Calculated properties

We ran r2SCAN on PbCdSSe [R-3m, no. 166] and found that its effective mass of electrons is 0.20 mₑ.